{"compound": "Hf3ZrMn2", "space_group": "P4/mmm", "method": "HSE06 hybrid DFT", "density of states N(E) averaged over approximately EF ± 0.4 eV [states/eV per atom]": 0.660}
{"compound": "ZrAu", "space_group": "P4/mmm", "method": "MACE-MPA-0 (machine-learned potential)", "ΔEf [eV atom⁻¹]": -0.49}
{"compound": "Rb₂FeH₄", "space_group": "I4/mmm, tetragonal", "method": "MACE-MPA-0 (machine-learned potential)", "elastic stiffness coefficient c44 [GPa]": 4.99, "highest Gamma-point phonon wavenumber of the calculated cell [cm-1]": 1647, "Poisson's ratio (Voigt–Reuss–Hill average)": 0.336, "isotropic aggregate VP [km s⁻¹]": 3.007, "transverse elastic wave velocity in the polycrystal [km s⁻¹]": 1.494, "θD from the mean sound velocity [K]": 181.1}
{"compound": "Cs₂LiTlCl₆", "space_group": "Fm3̄m, cubic", "system": "neutral Cs vacancy, 30-atom cell, from the pure elements", "method": "DFT-LDA", "remark": "doubtful: it includes the strain energy of another functional's geometry", "defect formation enthalpy ΔHf [eV]": 6.37}
{"compound": "CuZrI₆", "space_group": "C2, monoclinic", "method": "BEEF-vdW", "largest local magnetic moment (spin contribution) [μB]": 0.285}
{"compound": "Ta2Rh5Ni", "space_group": "Pbam", "system": "neutral Rh vacancy (site 3 of 3), 32-atom cell, from the pure elements", "method": "r2SCAN meta-GGA", "defect formation enthalpy ΔHf [eV]": 2.70}
{"compound": "Ga₅AlN₄P₂", "space_group": "R3, rhombohedral", "system": "Fe incorporated on the Ga sublattice (next to 4 N), 1 in 10", "method": "DFT-LDA", "net magnetic moment of the simulation cell (spin only) [μB]": 4.959, "largest local magnetic moment (spin contribution) [μB]": 3.626}
{"compound": "Sc₂HfZn₆", "space_group": "P6/mmm, hexagonal", "system": "neutral Hf antisite on the Sc site, 27-atom cell, from the pure elements", "method": "AM05", "remark": "doubtful: it includes the strain energy of another functional's geometry", "defect formation enthalpy ΔHf [eV]": 0.38}
{"compound": "Pt₄Pd₃", "space_group": "Immm, orthorhombic", "system": "(100) facet, 6.9 Å film", "method": "r2SCAN meta-GGA", "calculated energy band gap [eV]": 0.00}
{"compound": "Y₄AsSe₃", "space_group": "Pm3̄m, cubic", "system": "neutral Y self-interstitial, 32-atom cell, from the pure elements", "method": "rMS-RPBEl", "remark": "doubtful: it includes the strain energy of another functional's geometry", "defect formation enthalpy ΔHf [eV]": 6.07}
{"compound": "PdSeS", "space_group": "P3m1, trigonal", "system": "P incorporated on the S sublattice, 1 in 9", "method": "TASK", "density of states N(E) averaged over approximately EF ± 0.4 eV [states/eV per atom]": 0.321}
{"compound": "KScS₂", "space_group": "R3̄m, rhombohedral", "system": "(112̄0) facet, 7.6 Å film", "method": "DFT-LDA", "calculated minimum direct energy gap [eV]": 2.061}
{"compound": "HgZn4Te5", "space_group": "Imm2", "system": "(010) surface, 10.9 Å film", "method": "r2SCAN+rVV10", "calculated minimum direct energy gap [eV]": 1.540}
{"compound": "TiMo₃", "system": "(010)-cut slab, about 9 Å thick ({110} on the underlying cubic axes), with Nb for the outermost Ti", "method": "r2SCAN meta-GGA", "density of states N(E) averaged over approximately EF ± 0.2 eV [states/eV per atom]": 0.760}
{"compound": "Pd₃CuGa₂", "space_group": "P4/mmm, tetragonal", "system": "(110) facet, 8.9 Å film", "method": "HSE06 hybrid DFT", "calculated energy band gap [eV]": 0.00}
{"compound": "ScRuC₂", "space_group": "P4/nmm, tetragonal", "method": "DFT (PBEsol)", "cell volume per atom [Å³ per atom]": 11.5}
{"compound": "Sc3RhGa2", "space_group": "P4/mmm", "method": "PET-OMAD-S (machine-learned potential)", "remark": "without LO-TO splitting", "highest optical phonon frequency at Γ [cm-1]": 274}
{"compound": "Fe₂Pd₃Au", "space_group": "P4/mmm, tetragonal", "system": "(110) facet, 3.9 Å film", "method": "DFT-LDA", "remark": "doubtful: it includes the strain energy of another functional's geometry", "surface energy γ [J/m^2]": 2.30}
{"compound": "ordered Sn₀.₂₅Ge₀.₇₅", "space_group": "C2, monoclinic", "method": "BEEF-vdW", "calculated energy band gap [eV]": 0.00}
{"compound": "MnAl", "space_group": "Pm3̄m, cubic", "system": "Ge incorporated on the Al sublattice, 1 in 16", "method": "PBEsol+DMFT", "long-time d-shell moment in the paramagnet (maximum over sites) [μB]": 2.470, "maximum short-time (τ = 0) d-shell moment [μB]": 2.911}
{"compound": "Zr3Al2", "space_group": "P42/mnm", "system": "(100) surface, 3.8 Å film", "method": "DFT (PBEsol)", "surface energy γ [J/m^2]": 2.05}
{"compound": "Fe₄Co₃PtNi₂", "space_group": "Amm2, orthorhombic", "system": "neutral Fe vacancy (site 1 of 4), 50-atom cell", "method": "N12", "density of states N(E) averaged over approximately EF ± 0.4 eV [states/eV per atom]": 1.180, "spin polarisation of the electronic states near the Fermi level [%]": -33.90, "net magnetic moment of the simulation cell (spin only) [μB]": 78.27, "largest local magnetic moment (spin contribution) [μB]": 2.604}
{"compound": "Ga₃P₂As", "space_group": "P6₃mc, hexagonal", "system": "Cd incorporated on the Ga sublattice (next to 1 As and 3 P), 1 in 24", "method": "MN15", "remark": "doubtful", "net magnetic moment of the simulation cell (spin only) [μB]": 0.000, "largest local magnetic moment (spin contribution) [μB]": 0.000}
{"compound": "La₃BiO", "space_group": "R3̄m, rhombohedral", "system": "H incorporated on the O sublattice, 1 in 9", "method": "MS0", "remark": "doubtful: it includes the strain energy of another functional's geometry", "substitutional energy [eV]": 5.04}
{"compound": "Pd₃AuCu₂Sn₈", "space_group": "Pm, monoclinic", "method": "PET-MAD-S 1.6 (machine-learned potential)", "cell volume per atom [Å³ per atom]": 21.3}
{"compound": "MgScNi", "space_group": "Cmcm, orthorhombic", "method": "DFT-LDA", "calculated energy band gap [eV]": 0.00}
{"compound": "Ca₂La₄As₃N₂", "space_group": "I4/mmm, tetragonal", "system": "neutral As vacancy (8-fold site), 33-atom cell, from the pure elements", "method": "r2SCAN meta-GGA", "defect formation enthalpy ΔHf [eV]": 4.45}
{"compound": "Sc₄ZrRh₅", "space_group": "P4/mmm, tetragonal", "system": "(110) facet, 9.1 Å film", "method": "optB88-vdW", "E_vac − EF [eV]": 4.26}
{"compound": "Pd₆CuZn₂", "space_group": "Fmmm, orthorhombic", "system": "neutral Zn vacancy, 27-atom cell, from the pure elements", "method": "DFT (PBEsol)", "defect formation enthalpy ΔHf [eV]": 2.65}
{"compound": "Sc₂C", "space_group": "P3̄m1, trigonal", "system": "(112̄0) facet, 6.6 Å film", "method": "SOGGA", "remark": "doubtful: it includes the strain energy of another functional's geometry", "surface energy γ [J/m^2]": 1.71}
{"compound": "TaFe₂Pt", "space_group": "I4̄m2, tetragonal", "system": "(100) facet, 3.7 Å film", "method": "PBEsol+DMFT", "long-time d-shell moment in the paramagnet (maximum over sites) [μB]": 2.215, "maximum short-time (τ = 0) d-shell moment [μB]": 2.547}
{"compound": "antiperovskite Ti₃TlC", "method": "MGGAC", "density of states N(E) averaged over approximately EF ± 0.4 eV [states/eV per atom]": 0.714}